Computed values

Compound & Symmetry & Theory & Volume [Å³ per atom] \\
\hline
Y4Mg3Mn2 & P2/m & r²SCAN & 25.7 \\